Computed values

r2SCAN+rVV10 run on RbTbGeBr6 [P312] finished: effective mass of electrons = 1.50 m₀
GW (G0W0 from r2SCAN) run on Zn3BeTe4 [I-42m] finished: calculated smallest direct gap = 3.10 eV, Z_VBM = 0.79, Z factor at the conduction band edge = 0.80, calculated band gap with SOC = 2.82 eV, calculated minimum vertical band gap in the presence of SOC = 2.82 eV
DFT (r2SCAN) run on Na3Y(PO4)2 [C2/m] finished: V_zz at the Y nucleus = -5.89 ×10²¹ V/m², EFG asymmetry parameter η at the Y site = 0.53, V_zz at the P nucleus = -1.99 ×10²¹ V/m², EFG asymmetry parameter η at the P site = 0.33
DFT (r2SCAN) run on Sr3Zn3In2 [Cmcm] finished: Fermi-level DOS projected onto Sr 4d orbitals (per eV per Sr atom) = 0.63, Fermi-level DOS projected onto Zn 3d orbitals (per eV per Zn atom) = 0.007, Fermi-level DOS projected onto In 5s orbitals (per eV per In atom) = 0.033, Fermi-level DOS projected onto In 5p orbitals (per eV per In atom) = 0.71
DFT (r2SCAN) run on Cu6Zn2Ge [P-1] finished: occupation n_3d per Cu atom = 9.8, band center ε_3d − E_F of occupied Cu states = -3.41 eV, occupation n_3d per Zn atom = 10, band center ε_3d − E_F of occupied Zn states = -7.87 eV, occupation n_4s per Ge atom = 1.6, band center ε_4s − E_F of occupied Ge states = -9.28 eV
DFT (r2SCAN) run on Mg6Ag2In [Immm] finished: cell volume per atom = 21 Å^3/atom
r2SCAN+rVV10 run on C15H13N3O2 [P-1] finished: average net Bader charge per C atom = 0.34 e, average net Bader charge per H atom = 0.09 e, average net Bader charge per O atom = -1.21 e, average net Bader charge per N atom = -1.29 e
r2SCAN+rVV10 run on AgGeTe4 [P21/m] finished: average atomic basin volume of silver from Bader analysis = 20.8 Å3, average atomic basin volume of germanium from Bader analysis = 23.1 Å3, average atomic basin volume of tellurium from Bader analysis = 33.7 Å3
r2SCAN + SOC run on FeCoIrGa [F-43m] finished: orbital moment of Fe for a-axis magnetisation = 0.071 μ_B, orbital moment of Co for a-axis magnetisation = 0.019 μ_B, orbital moment of Ir for a-axis magnetisation = 0.019 μ_B
r2SCAN+rVV10 run on SrIn2As [Amm2] finished: ε_2^inter(3 eV) = 14, ε_2^inter(5 eV) = 5.2
DFT (r2SCAN) run on YPtZn3 [Cmcm] finished: Fermi-level DOS projected onto Y 4d orbitals (per eV per Y atom) = 0.92, Fermi-level DOS projected onto Pt 5d orbitals (per eV per Pt atom) = 0.22, Fermi-level DOS projected onto Zn 3d orbitals (per eV per Zn atom) = 0.011
DFT (r2SCAN) run on CaMg5Ag2 [Immm] finished: width of the energy range where the principal components of Re ε differ in sign = 0.00 eV, mean interband ε″ (800–2500 nm) = 39
DFT (r2SCAN) run on Hf2CuGa [Amm2] finished: absolute value of the nuclear quadrupole coupling constant of gallium = 31.7 MHz, max. NQR freq. (Ga) = 15.9 MHz
DFT (r2SCAN) run on Ba2Sr6PdPt [Fm-3m] finished: Fermi-level density of states g(E_F) in the presence of SOC = 0.58 per eV per atom
r2SCAN+rVV10 run on Sc2PBr2 [P-3m1] finished: λ_dip (reflectance) = 410 nm, reflectance at the dip = 16 %
DFT (r2SCAN) run on TaRhPt2 [P4/mmm] finished: average net Bader charge per Ta atom = 1.76 e, average net Bader charge per Rh atom = -0.33 e, average net Bader charge per Pt atom = -0.72 e